crystal; symmetry; functional; bandgap (r2SCAN, SOC included) [eV]
Rb3Sc2F9 (rubidium scandium fluoride); R-3c; r²SCAN with spin–orbit coupling; 7.44
TeS7Br2; Pnma; r²SCAN with spin–orbit coupling; 2.25